crystal & space group & system & functional & remark & result \\
\hline
amorphous InGaZnO4 of low density (5.53 g/cm³) & - & O atom (bonded to 1 Ga and 2 Zn at 1.82 to 1.93 Å), defect-free, quenched sample 6 & LAK on r2SCAN geometries & such values missed their lab check; a learned potential made the glass & oxygen-17 quadrupolar coupling C_Q 4.27 MHz \\
a single Ni adatom on Ru(0001) & - & - & r2SCAN+rVV10 & this method missed its lab check on metal adatoms & E$_{ads}$ (vs. isolated atom, negative = bound) -4.045 eV \\
a-SiO$_{2}$ with an OH site density of 4.1 sites/nm² & - & reaction O-H* + Hf(NMe2)4 → O-Hf(NMe2)3* + HNMe2 (Hf(NMe2)4 = tetrakis(dimethylamido)hafnium) at a full inhibitor layer of methanesulfonic acid (bound by MeSO3H + OH* → CH3SO3* + H2O; 3.4 per nm²), less one molecule per cell,, 1.45 nm² surface unit cell, gas-phase pressure of 10 Pa & transition-state theory on ωB97M-V//r2SCAN+rVV10 & not checked against measurements; an unconfirmed saddle; one patch of a glass that a learned potential made; the slab has a lower form; with estimated vibrations & common logarithm of the net per-site reaction rate in s⁻¹ at 150 °C, competition from other reactions ignored 3.8; common logarithm of the net per-site reaction rate in s⁻¹ at 250 °C, competition from other reactions ignored 2.2; common logarithm of the net per-site reaction rate in s⁻¹ at 350 °C, competition from other reactions ignored 1.0 \\
a-HfO$_{2}$ with an OH site density of 6.7 sites/nm² & - & reaction Ru(chd)(CO)3 → Ru(chd)(CO)2* + CO (Ru(chd)(CO)3 = tricarbonyl(1,3-cyclohexadiene)ruthenium), 1.19 nm² surface unit cell & optB88-vdW//r2SCAN+rVV10 & r2SCAN+rVV10 missed its lab check on barriers; one patch of a glass that a learned potential made & barrier height measured from the adsorbed state 1.39 eV; E$_{TS}$ − E(separated reactants) 0.25 eV \\
diamond cubic silicon & Fd$\bar{3}$m & complex of an interstitial N atom and a substitutional Sb dopant, charge +1, spin 1/2, about Cs symmetry, nucleus: Sb with 4 Si at 2.57 to 2.67 Å, part of the defect, 3.32 Å from the atom with the most spin & hybrid DFT (HSE06) & sensitive to the k-mesh & ¹²¹Sb nuclear quadrupole coupling constant -129 MHz; EFG asymmetry parameter η 0.16; atomic spin population (Voronoi partitioning) 0.045 electrons; site-projected net spin of s character (PAW sphere) 0.016 electrons; PAW-sphere p spin population of the atom -0.007 electrons; d-projected spin magnetization within the atom's PAW sphere 0.013 electrons \\